DFT results

Crystal	Symmetry	Case	Functional	Remark	Result
monoclinic TaNi₃	-	r2SCAN-optimized geometry with lattice parameters a < b < c	PBEsol + Boltzmann transport with a constant mean free path	the same calculation in r2SCAN missed its lab check; the mean Hall coefficient's sign depends on the scattering that is assumed; so anisotropic that a polycrystal's value can lie far from the mean	ordinary weak-field Hall coefficient at 295 K (negative if electron-like) (averaged over directions) -0.105 ×10⁻¹⁰ m³/C
Ta2AlC MAX phase	P63/mmc	r2SCAN structure	r2SCAN + Boltzmann transport with a constant mean free path	this method missed its lab check; so anisotropic that a polycrystal's value can lie far from the mean	ordinary weak-field Hall coefficient at 295 K (negative if electron-like) (field along a) -3.88 ×10⁻¹⁰ m³/C; ordinary weak-field Hall coefficient at 295 K (negative if electron-like) (field along c) -1.43 ×10⁻¹⁰ m³/C; ordinary weak-field Hall coefficient at 295 K (negative if electron-like) (averaged over directions) -3.06 ×10⁻¹⁰ m³/C